{"compound": "hydrogen transfer from adsorbed CH₃C(CH)CH₃ to the Si-terminated (101̄1) surface of hexagonal MoSi₂ to form adsorbed CH₃C(CH)CH₂", "method": "rev-vdW-DF2", "remark": "the barrier may be too low, as DFT didn't follow the whole path", "breaking C-H bond distance at the TS [Å]": 1.73, "abs(ν_imag) at the TS, rigid slab [1/cm]": 513, "net QTAIM charge on the adsorbate in the transition state [e]": -1.26, "zero-point energy correction to the forward activation energy [eV]": -0.19}